DFT results

According to PBE, a (110) slab of B2 cobalt monoaluminide (8.0 Å thick film) has an electronic DOS in a window of about ±0.2 eV centered on the Fermi energy of 0.747 states/eV per atom. According to PBE, ordered MgGa<sub>0.5</sub>Al<sub>1.5</sub>O<sub>4</sub> (R-3m, rhombohedral) has a CBM effective mass of 0.35 m0. According to PBE, B6N3As2P (P31m) has a longitudinal wave velocity of the polycrystalline aggregate of 9.401 km/s, a transverse wave speed c<sub>T</sub> in a polycrystalline solid of 5.652 km/s and a Debye characteristic temperature from elastic data of 877.8 K. At the r2SCAN+D3(BJ) level, the (10-11) surface of SnSe2 (P6222) (10.1 Å film) (remark: doubtful: it includes the strain energy of another functional's geometry) shows a surface energy per unit area of 0.04 J/m2. At the PBEsol level, a (11-20) slab of RuIr (P-6m2, hexagonal) (8.1 Å thick film) shows a surface energy per unit area of 3.75 J/m2. At the PBEsol level, Li<sub>16</sub>Nb<sub>2</sub>P<sub>8</sub>O (R-3, rhombohedral) shows a formation energy from the elements of -0.82 eV atom⁻¹. At the PBEsol level, a (110) slab of tetrataenite (NiFe) (3.5 Å thick film) shows an electronic DOS in a window of about ±0.2 eV centered on the Fermi energy of 0.986 states/eV per atom, a DOS spin polarization near E<sub>F</sub> of -65.30 % and a maximum spin magnetic moment on a single atom of 2.835 μ_B. At the MACE-MPA-0 (machine-learned potential) level, VW2Si3Ge3 (Cm) shows a B<sub>0</sub> of 180 GPa.